Within PBEsol, trigonal GaBNP in P3m1, trigonal (under 5 GPa) (remark: without LO-TO splitting) is found to have a highest optical phonon frequency at Γ of 927 cm⁻¹.
orthorhombic GeO2 in C2221, orthorhombic was studied in PBEsol (remark: doubtful), where its harmonic mean of the directional hole effective masses equals 4.149 m0.
Within PBE, Dy2Cr3Fe14P3 in R-3m is found to have a ΔH_f of -0.04 eV atom⁻¹.
Within vdW-DF-cx, orthorhombic Cs3Cl2Br in Immm, orthorhombic (-3.6% strain along the [100] axis, no transverse cell relaxation) is found to have a m_e* of 0.38 m0.
rhombohedral Ti5C2N3 in R-3m, rhombohedral (+1% (0001) biaxial strain) was studied in GFN1-xTB (tight binding), where its mean atomic volume equals 9.6 A^3/atom.
rhombohedral ordered Sn0.5Ge0.5P in R3m, rhombohedral was studied in PBE+D3(BJ), where its calculated direct gap E_g,dir equals 0.909 eV.
Within LDA, ZrSnTe4 in P-3m1 is found to have a calculated energy band gap of 0.00 eV.
Within WC, trigonal ZnAl2 in P-3m1, trigonal is found to have an average DOS within approximately ±0.2 eV of the Fermi level of 0.354 states/eV per atom and an average Fermi velocity of 12.81 10⁵ m/s.